| crystal | space group | theory | result |
|---|---|---|---|
| BiSn2Au3 | P21/m, No. 11 | r2SCAN meta-GGA | electrons per atom (filled shells, Bi 6s) 1.9; band centre from the Fermi level (filled shells, Bi 6s) -11.06 eV; electrons per atom (filled shells, Bi 6p) 3.2; band centre from the Fermi level (filled shells, Bi 6p) -3.25 eV |
| Zr3Ni3PdAs4 | Pm | r2SCAN meta-GGA | elastic constant (C11) 201 GPa; elastic constant (C12) 95.9 GPa; elastic constant (C13) 95.4 GPa; elastic constant (C22) 223 GPa; elastic constant (C23) 109 GPa; elastic constant (C33) 247 GPa |
| Tb2Li3SbS6 | C2/m, No. 12 | r2SCAN meta-GGA | formation energy -1.7 eV per atom |
| ErGdH2Br4 | P-6m2, No. 187 | r²SCAN+rVV10 | electrons per atom (filled shells, Gd 5d) 1.9; electrons per atom (filled shells, Gd 4f) 7.1; band centre from the valence band top (filled shells, Gd 4f) -3.74 eV; electrons per atom (filled shells, Er 5d) 1.9; electrons per atom (filled shells, H 1s) 1.2; band centre from the valence band top (filled shells, H 1s) -2.31 eV |
| GaHf4SiC2 | P-6m2, No. 187 | r2SCAN meta-GGA | band centre from the Fermi level (filled shells, Si 3p) -3.00 eV; electrons per atom (filled shells, C 2p) 3.3; band centre from the Fermi level (filled shells, C 2p) -3.60 eV |
| Bi2Pd9Ca | P4/mmm, No. 123 | r2SCAN meta-GGA | quadrupole coupling size (Bi) 4.29 MHz; highest NQR line (Bi) 0.715 MHz |
| Mn5Ge3Br16 | Cm, No. 8 | r²SCAN+U+rVV10 | nearest neighbours (Mn–Br) 2.66 Å; nearest neighbours (Ge–Br) 2.76 Å |
| FeZnKF6 | Imma, No. 74 | r²SCAN+U | energy above hull 35 meV/atom; density 3.29 g/cm³ |
| Rh2MgSc4 | R-3m, No. 166 | r2SCAN meta-GGA | resistivity times mean free path along worst axis 20.2 ×10⁻¹⁶ Ω m² |
| C8H13NO7 | P-1, No. 2 | r²SCAN+rVV10 | electrons per atom (filled shells, C 2p) 2.5; band centre from the valence band top (filled shells, C 2p) -4.79 eV; electrons per atom (filled shells, H 1s) 0.6; band centre from the valence band top (filled shells, H 1s) -5.50 eV; electrons per atom (filled shells, O 2p) 4.7; band centre from the valence band top (filled shells, O 2p) -3.24 eV |
| Mn4MoTa5 | P4/mmm, No. 123 | r2SCAN meta-GGA | field gradient Vzz (Mo) 4.18 ×10²¹ V/m²; field gradient's asymmetry (Mo) 0.00; quadrupole coupling size (Mo) 2.22 MHz; highest NQR line (Mo) 0.666 MHz |
| CrTe2 | P63mc, No. 186 | r²SCAN+rVV10 | nearest neighbours (Cr–Te) 2.70 Å |
| InMgLa2N | P4/mmm, No. 123 | r2SCAN meta-GGA | states at the Fermi level per eV per atom of its element (La 5d) 0.37; states at the Fermi level per eV per atom of its element (La 4f) 0.040; states at the Fermi level per eV per atom of its element (In 5s) 0.005; states at the Fermi level per eV per atom of its element (In 5p) 0.29; states at the Fermi level per eV per atom of its element (N 2p) 0.020 |
| AuRhBa2As2 | P-6m2, No. 187 | r²SCAN+rVV10 | elastic constant (C11) 131 GPa; elastic constant (C12) 71.6 GPa; elastic constant (C13) 35.4 GPa; elastic constant (C33) 95.0 GPa; elastic constant (C44) 27.5 GPa |
| Bi2BaNa2Rb2 | R-3m, No. 166 | r²SCAN+rVV10 | electron density of states mass 0.10 m_e; effective density of conduction states at 300 K 8e+17 per cm³; distance to the next conduction band 1.51 eV; hole mass 0.94 m_e; hole density of states mass 1.8 m_e; effective density of valence states at 300 K 6.3e+19 per cm³ |
| NaPO3NH3 | P63, No. 173 | r2SCAN meta-GGA | electrons per atom (filled shells, H 1s) 0.5; band centre from the valence band top (filled shells, H 1s) -6.83 eV |